* Ti3MoC4 [R-3m], (11-20) surface, 6.1 Å film: r2SCAN+rVV10 work function 3.8 eV
* LaYGa2(110) [P4/mmm], 10.2 Å film: r2SCAN+SOC work function 3.1 eV
* GaAl2PSb2 [Cm], neutral antimony antisite on the phosphorus site (SbP), 30-atom cell, from the pure elements: r2SCAN meta-GGA formation energy 0.7 eV
* Hf2PSe [R3m]: SCAN+rVV10 density of states within about 0.4 eV of the Fermi level 0.537 states/eV per atom
* Co5B2Si [Fmmm], neutral B-on-Si antisite, 32-atom cell, from the pure elements: DFT (PBEsol) (remark: doubtful: it relaxed to a cell whose proportions differ from the given one's by over 8%) formation energy 0.9 eV
* UBi2O6 [P-3m1]: HSE06 hybrid DFT volume 14 Å³ per atom
* TaNbSn4 [I4/mcm]: DFT-LDA density of states within about 0.4 eV of the Fermi level 0.599 states/eV per atom
* Co6BSnPb [F-43m]: DFT (PBEsol) formation energy 0.0 eV per atom
* Ag4Cl3Br [I-42m], sulfur atom occupying a chlorine lattice site (SCl) (site 2 of 2), 1 in 12: r2SCANh computed widest gap near the Fermi level 1.602 eV, computed gap between filled and empty levels 0.000 eV
* Hf3TiS2Se6 [C2], atomically thin sheet, 1 layer: HSE06+D3 computed smallest direct gap 0.986 eV
* ScPt3Ga3 [R-3], (10-11) surface, 11.0 Å film: optPBE-vdW density of states within about 0.2 eV of the Fermi level 0.401 states/eV per atom
* Ni12Sn3Sb [P4/mmm], Mn substituting for Ni (site 2 of 5), 8.33% Mn: DFT-LDA density of states within about 0.4 eV of the Fermi level 0.777 states/eV per atom, spin polarisation near the Fermi level -2.33 %, net spin moment of the cell 2.688 μB, largest spin moment on one atom 3.158 μB
* Ba3SrPt3(0001) [R-3], 12.0 Å film: DFT (PBEsol) work function 2.1 eV
* Ca2Ni2Zn [Immm]: HSE06 hybrid DFT density of states within about 0.2 eV of the Fermi level 0.361 states/eV per atom
* CaLaZnIn(110) [F-43m], 10.7 Å film: DFT-LDA work function 3.5 eV
* WMoSe2Te2 [Pmm2], neutral selenium antisite on the tellurium site (SeTe) (next to 3 W), 24-atom cell: RS-DDH computed widest gap near the Fermi level 1.126 eV, computed gap between filled and empty levels 1.126 eV
* 6R-TaSe2, manganese atom occupying a tantalum lattice site (MnTa) (site 2 of 2), 1 in 8: HSE06 hybrid DFT net spin moment of the cell 3.528 μB, largest spin moment on one atom 4.012 μB
* Ca3Zn2Ga [P4/mmm]: DFT (PBEsol) bulk modulus 39 GPa
* V2WCr3(100) [Cmmm], 6.2 Å film: HSEsol work function 5.0 eV
* RbKSe5 [Cm], (010) surface, 12.6 Å film: HISS (remark: doubtful: it includes the strain energy of another functional's geometry) surface energy 0.2 J/m²
* PdPtSb2 [P-3m1], (10-10) surface, 10.7 Å film: r2SCAN+SOC (remark: doubtful: it includes the strain energy of another functional's geometry) surface energy 0.7 J/m²
* BaCoF6(11-20) [R-3m], 10.9 Å film: DFT (PBEsol) (remark: doubtful) surface energy 0.2 J/m²
* La3LuAl4O12 [Im-3m]: DFT (PBEsol) formation energy -3.3 eV per atom
* NbMo4Cr [P4/mmm]: DFT (PBEsol) computed band gap 0.0 eV